Relaxed structures from a DFT study of the reaction O-H* + Zr(NMe2)4 → O-Zr(NMe2)3* + HNMe2 (first ligand exchange) on amorphous InGaZnO4 with 6.9 OH per nm²

They can include metastable forms, forms that only their symmetry keeps from distorting, and reference structures, such as a clean host or a free molecule. Many lattices were held, and may come from another functional. Learned potentials proposed many of the starting structures, and made any amorphous part.

A slab (8 C, 12 Ga, 38 H, 12 In, 4 N, 55 O, 12 Zn and 1 Zr atoms), relaxed in r2SCAN+rVV10 with the first 49 atoms held:
142
Lattice="10.829 0 0 0.3179 10.7511 0 0 0 30" pbc="T T F"
H 6.159 1.301 6.038
H 9.985 6.903 6
O 6.706 1.677 6.732
H 1.831 8.44 6.737
O 10.09 6.826 6.95
O 8.868 9.608 7.05
H 6.772 5.285 7.134
O 2.513 8.651 7.381
H 3.297 10.146 7.561
Zn 3.717 7.121 7.902
Zn 6.086 3.032 8.03
O 6.423 4.947 7.963
O 2.601 5.678 8.016
In 7.698 0.346 8.124
Zn 0.766 6.134 8.088
Ga 9.493 8.29 8.071
O 3.888 10.652 8.162
O 5.386 7.717 8.442
O 4.489 2.702 9.114
O 0.259 7.92 9.051
O 1.716 3.176 9.243
Zn 1.709 9.127 9.236
Ga 4.83 9.322 9.173
O 7.258 2.042 9.269
In 2.622 1.39 9.402
H 9.552 5.044 9.396
O 10.501 5.272 9.447
O 6.345 10.305 9.376
O 8.415 7.617 9.45
In 3.377 4.463 9.578
In 6.727 6.307 9.645
O 9.246 10.389 9.787
O 0.994 0.127 9.881
O 3.435 8.629 10.243
In 5.629 1.426 10.6
O 8.09 4.944 10.619
O 4.987 5.459 10.582
Ga 10.218 0.599 10.681
O 9.913 2.411 10.734
Zn 8.079 2.971 10.749
In 10.23 7.105 10.838
In 7.68 9.351 10.783
In 0.573 3.853 10.89
O 3.678 0.929 11.12
O 2.184 5.177 11.183
Zn 4.381 7.154 11.381
O 6.287 7.765 11.385
O 6.467 2.804 11.964
Zn 2.419 8.977 11.968
O 0.553 8.52 11.885
O 6.563 0.057 11.985
O 1.541 2.334 12.111
O 10.398 5.54 12.206
Zn 5.665 4.562 12.289
Ga 8.676 4.983 12.438
O 9.959 0.34 12.54
O 8.756 8.314 12.495
Ga 2.893 1.198 12.892
O 3.316 7.328 12.909
Ga 7.09 7.546 13.064
Ga 10.287 9.332 13.132
O 8.911 3.304 13.2
O 7.173 5.714 13.226
In 2.318 5.426 13.267
O 3.026 10.116 13.337
In 10.763 2.178 13.454
In 6.533 1.234 13.62
O 4.295 4.645 13.695
O 4.447 1.673 13.913
Zn 4.079 8.63 14.177
O 5.998 8.374 14.27
O 0.943 4.077 14.433
O 1.623 1.358 14.516
O 1.224 6.635 14.682
Ga 4.76 3.268 14.813
O 10.743 9.565 14.913
O 6.627 2.882 15.033
Ga 8.411 3.392 15.005
O 7.748 10.701 15.049
H 1.711 7.315 15.185
Zn 1.855 10.317 15.265
H 5.881 5.944 15.378
O 9.723 2.126 15.464
O 9.067 5.043 15.526
Ga 0.166 5.362 15.649
Zn 9.209 0.311 15.739
Ga 6.91 9.183 15.681
O 2.92 8.731 15.775
O 8.213 7.906 16.019
In 1.412 2.631 16.147
O 3.597 3.274 16.302
O 6.163 5.644 16.254
Zn 10.11 8.406 16.415
Ga 7.915 6.151 16.526
H 3.51 8.902 16.526
H 3.693 4.128 16.745
O 10.694 6.722 17.02
O 5.637 9.457 16.965
O 1.393 0.713 17.069
H 2.692 6.197 17.106
O 0.663 4.277 17.159
H 5.544 10.395 17.162
O 9.905 10.119 17.429
H 0.614 0.479 17.596
H 4.183 5.905 18.05
C 3.135 6.228 18.104
H 9.216 10.121 18.1
H 10.003 2.516 18.234
H 7.904 3.69 18.151
N 8.312 5.756 18.401
H 3.121 7.267 18.439
H 6.487 4.656 18.596
H 2.382 4.441 18.724
Zr 10.728 5.555 18.736
H 1.166 8.399 18.682
C 7.566 4.534 18.761
N 2.333 5.41 19.034
H 6.699 7.055 18.958
H 8.317 7.793 18.983
C 7.759 6.877 19.192
C 10.116 2.484 19.322
H 0.061 1.734 19.56
H 9.169 2.108 19.748
C 0.81 8.4 19.717
N 10.462 3.788 19.847
H 7.741 4.274 19.813
H 11.02 9.303 19.843
N 10.888 7.199 20.01
H 7.837 6.668 20.266
H 3.933 5.295 20.442
C 2.854 5.494 20.403
H 1.686 8.525 20.38
H 2.666 6.495 20.795
H 2.336 4.77 21.033
C 10.575 3.717 21.29
C 10.328 7.264 21.341
H 9.689 8.156 21.464
H 0.47 2.944 21.597
H 9.704 6.391 21.559
H 10.913 4.666 21.715
H 9.615 3.458 21.772
H 0.278 7.319 22.123

A slab (8 C, 12 Ga, 38 H, 12 In, 4 N, 55 O, 12 Zn and 1 Zr atoms), relaxed in r2SCAN+rVV10 with the first 49 atoms held:
142
Lattice="10.829 0 0 0.3179 10.7511 0 0 0 30" pbc="T T F"
H 6.159 1.301 6.038
H 9.985 6.903 6
O 6.706 1.677 6.732
H 1.831 8.44 6.737
O 10.09 6.826 6.95
O 8.868 9.608 7.05
H 6.772 5.285 7.134
O 2.513 8.651 7.381
H 3.297 10.146 7.561
Zn 3.717 7.121 7.902
Zn 6.086 3.032 8.03
O 6.423 4.947 7.963
O 2.601 5.678 8.016
In 7.698 0.346 8.124
Zn 0.766 6.134 8.088
Ga 9.493 8.29 8.071
O 3.888 10.652 8.162
O 5.386 7.717 8.442
O 4.489 2.702 9.114
O 0.259 7.92 9.051
O 1.716 3.176 9.243
Zn 1.709 9.127 9.236
Ga 4.83 9.322 9.173
O 7.258 2.042 9.269
In 2.622 1.39 9.402
H 9.552 5.044 9.396
O 10.501 5.272 9.447
O 6.345 10.305 9.376
O 8.415 7.617 9.45
In 3.377 4.463 9.578
In 6.727 6.307 9.645
O 9.246 10.389 9.787
O 0.994 0.127 9.881
O 3.435 8.629 10.243
In 5.629 1.426 10.6
O 8.09 4.944 10.619
O 4.987 5.459 10.582
Ga 10.218 0.599 10.681
O 9.913 2.411 10.734
Zn 8.079 2.971 10.749
In 10.23 7.105 10.838
In 7.68 9.351 10.783
In 0.573 3.853 10.89
O 3.678 0.929 11.12
O 2.184 5.177 11.183
Zn 4.381 7.154 11.381
O 6.287 7.765 11.385
O 6.467 2.804 11.964
Zn 2.419 8.977 11.968
O 0.554 8.534 11.859
O 6.544 0.048 11.995
O 1.514 2.363 12.157
O 10.412 5.526 12.2
Zn 5.67 4.558 12.277
Ga 8.683 4.993 12.426
O 9.955 0.319 12.54
O 8.762 8.302 12.49
Ga 2.877 1.209 12.885
O 3.334 7.356 12.922
Ga 7.092 7.541 13.063
Ga 10.299 9.308 13.142
O 8.945 3.305 13.163
O 7.171 5.707 13.208
In 2.329 5.475 13.253
O 3.022 10.134 13.323
In 10.732 2.12 13.489
In 6.457 1.179 13.658
O 4.297 4.682 13.677
O 4.399 1.718 13.925
Zn 4.097 8.674 14.185
O 6.015 8.367 14.281
O 0.993 6.745 14.429
O 1.596 1.365 14.533
O 1.128 4.134 14.576
Ga 4.762 3.325 14.805
Ga 8.346 3.399 14.928
O 10.738 9.569 14.924
O 6.592 2.882 14.998
H 1.506 7.363 14.98
O 7.677 10.671 15.11
Zn 1.824 10.337 15.295
O 9.054 5.059 15.383
H 5.933 6.01 15.371
O 9.595 2.106 15.454
Ga 10.94 5.394 15.524
Ga 6.94 9.105 15.737
Zn 9.152 0.27 15.784
O 2.939 8.803 15.768
O 8.309 7.865 16.008
In 1.64 2.651 16.17
O 6.212 5.67 16.232
O 3.674 3.304 16.343
Zn 10.201 8.34 16.441
Ga 7.976 6.12 16.527
H 3.498 8.99 16.539
H 10.195 3.333 16.855
H 3.689 4.117 16.873
O 10.871 6.614 16.949
O 1.458 0.753 17.085
O 0.14 3.883 17.084
O 5.724 9.228 17.088
H 2.595 6.917 17.194
H 4.063 5.948 17.408
O 9.921 10.049 17.429
H 5.644 8.363 17.51
H 0.728 0.578 17.695
H 8.19 3.534 17.889
C 3.151 6.314 17.915
H 9.253 10.017 18.122
N 8.449 5.598 18.324
H 6.715 4.34 18.445
N 2.321 5.239 18.439
C 7.804 4.296 18.577
H 1.384 8.335 18.639
H 3.513 6.994 18.713
H 9.949 2.321 18.815
Zr 0.208 5.537 18.769
H 4.045 4.083 18.93
H 6.762 6.647 19.137
H 8.297 7.564 19.1
C 7.857 6.574 19.256
C 3.097 4.433 19.372
H 8.024 3.958 19.595
C 0.963 8.411 19.648
H 2.534 3.549 19.681
H 0.322 9.309 19.667
C 10.331 2.502 19.822
H 0.349 1.811 19.985
N 10.738 3.875 19.996
N 0.221 7.215 20.003
H 3.376 4.995 20.283
H 8.048 6.28 20.295
H 1.799 8.595 20.342
H 9.543 2.206 20.536
C 0.414 4.072 21.346
C 10.429 7.381 21.298
H 9.718 8.226 21.301
H 0.857 5.068 21.465
H 1.203 3.342 21.591
H 9.877 6.485 21.595
H 10.452 3.965 22.107
H 0.345 7.589 22.085

A slab (8 C, 12 Ga, 38 H, 12 In, 4 N, 55 O, 12 Zn and 1 Zr atoms), relaxed in r2SCAN+rVV10 with the first 49 atoms held:
142
Lattice="10.829 0 0 0.3179 10.7511 0 0 0 30" pbc="T T F"
H 6.159 1.301 6.038
H 9.985 6.903 6
O 6.706 1.677 6.732
H 1.831 8.44 6.737
O 10.09 6.826 6.95
O 8.868 9.608 7.05
H 6.772 5.285 7.134
O 2.513 8.651 7.381
H 3.297 10.146 7.561
Zn 3.717 7.121 7.902
Zn 6.086 3.032 8.03
O 6.423 4.947 7.963
O 2.601 5.678 8.016
In 7.698 0.346 8.124
Zn 0.766 6.134 8.088
Ga 9.493 8.29 8.071
O 3.888 10.652 8.162
O 5.386 7.717 8.442
O 4.489 2.702 9.114
O 0.259 7.92 9.051
O 1.716 3.176 9.243
Zn 1.709 9.127 9.236
Ga 4.83 9.322 9.173
O 7.258 2.042 9.269
In 2.622 1.39 9.402
H 9.552 5.044 9.396
O 10.501 5.272 9.447
O 6.345 10.305 9.376
O 8.415 7.617 9.45
In 3.377 4.463 9.578
In 6.727 6.307 9.645
O 9.246 10.389 9.787
O 0.994 0.127 9.881
O 3.435 8.629 10.243
In 5.629 1.426 10.6
O 8.09 4.944 10.619
O 4.987 5.459 10.582
Ga 10.218 0.599 10.681
O 9.913 2.411 10.734
Zn 8.079 2.971 10.749
In 10.23 7.105 10.838
In 7.68 9.351 10.783
In 0.573 3.853 10.89
O 3.678 0.929 11.12
O 2.184 5.177 11.183
Zn 4.381 7.154 11.381
O 6.287 7.765 11.385
O 6.467 2.804 11.964
Zn 2.419 8.977 11.968
O 0.553 8.52 11.885
O 6.561 0.057 11.985
O 1.54 2.333 12.111
O 10.399 5.54 12.206
Zn 5.665 4.561 12.29
Ga 8.676 4.983 12.438
O 9.959 0.339 12.54
O 8.754 8.313 12.496
Ga 2.891 1.198 12.891
O 3.316 7.33 12.908
Ga 7.088 7.544 13.064
Ga 10.286 9.332 13.132
O 8.91 3.303 13.199
O 7.172 5.713 13.224
In 2.318 5.427 13.267
O 3.026 10.116 13.336
In 10.761 2.179 13.455
In 6.529 1.233 13.62
O 4.293 4.644 13.694
O 4.445 1.674 13.913
Zn 4.078 8.631 14.179
O 5.998 8.366 14.276
O 0.944 4.075 14.436
O 1.619 1.357 14.516
O 1.224 6.633 14.679
Ga 4.757 3.268 14.814
O 10.739 9.564 14.914
O 6.624 2.882 15.033
Ga 8.408 3.394 15.003
O 7.744 10.698 15.048
H 1.71 7.316 15.181
Zn 1.849 10.316 15.265
H 5.881 5.96 15.391
O 9.718 2.128 15.466
O 9.068 5.049 15.512
Ga 0.164 5.361 15.648
Zn 9.204 0.311 15.737
Ga 6.906 9.181 15.686
O 2.915 8.731 15.773
O 8.209 7.912 16.047
In 1.41 2.63 16.148
O 3.593 3.275 16.303
O 6.169 5.645 16.26
Zn 10.111 8.41 16.424
Ga 7.923 6.149 16.53
H 3.504 8.903 16.525
H 3.685 4.132 16.741
O 10.694 6.721 17.016
O 5.623 9.463 16.96
O 1.391 0.711 17.069
H 2.689 6.195 17.081
O 0.654 4.273 17.161
H 5.53 10.402 17.154
O 9.903 10.125 17.431
H 0.614 0.478 17.598
H 4.189 5.903 18.013
H 8.005 3.631 18.069
C 3.141 6.229 18.075
H 9.209 10.121 18.097
H 10.067 2.492 18.294
N 8.324 5.703 18.394
H 3.134 7.27 18.404
H 6.54 4.526 18.512
H 2.392 4.447 18.715
C 7.62 4.441 18.697
Zr 10.737 5.555 18.737
H 1.181 8.402 18.654
N 2.346 5.419 19.016
H 6.662 6.911 19.002
H 8.249 7.716 19.047
C 7.73 6.77 19.225
C 10.197 2.48 19.38
H 0.168 1.757 19.617
H 7.784 4.154 19.743
C 0.825 8.412 19.689
H 9.268 2.08 19.826
H 11.041 9.319 19.811
N 10.508 3.801 19.881
N 10.896 7.216 19.99
H 7.821 6.527 20.291
H 3.959 5.325 20.412
C 2.878 5.512 20.381
H 1.702 8.534 20.351
H 2.683 6.512 20.772
H 2.373 4.784 21.018
C 10.642 3.753 21.324
C 10.338 7.292 21.321
H 9.698 8.184 21.437
H 9.716 6.421 21.547
H 0.566 3.008 21.632
H 10.954 4.718 21.733
H 9.698 3.468 21.822
H 0.29 7.355 22.101
